First-principles data

Compound; Space group; System; Theory; Remark; Result
wurtzite GaN; P63mc; Pt on Ga's site, net spin 1 μB at charge +2 and 2 μB at charge +1; r2SCAN meta-GGA; such energies were too low in their lab check; "vertical transition energy for radiative electron capture, initial charge state +2 1.84 eV; vertical photoionisation energy for hole release from charge state +2 0.53 eV"
an extra Al atom in organosilicate glass (SiCOH) with CH2 as a quarter of its bridges; -; charge 0, mean over cells' lowest sites; r2SCAN meta-GGA; "this method missed its lab check; the glass is a bond-switching model"; distance from Al to its nearest neighbor 1.61 Å
BH2Cl adsorbed on the Rh(211) surface; -; -; optB88-vdW//rev-vdW-DF2; the same calculation in rev-vdW-DF2 missed its lab check; "adsorption energy, with more negative values meaning stronger binding -2.32 eV; formation energy E_f with respect to gaseous BH3, HCl and H2 -3.28 eV"
F-terminated amorphous Al2O3 (7.2 F nm⁻²); -; "surface F atom (bonded to 2 Al; 0.1 Å above the adsorbate-free surface's top heavy atom) beside intact adsorbed BCl3, coverage 0.90 per nm²"; PBEsol ΔSCF on r²SCAN+rVV10 geometries; "its lab check passed, but had no case like this; one small patch, and a learned potential made the glass; the surface is metastable, as it has a lower form; partly dissociated, with a bond stretched by over 18%; at best metastable, as a reacted form is lower; a bond of the surface opens"; fluorine 1s ionisation energy referred to the adsorbate-free surface's vacuum level after calibration against a single measured line 692.55 eV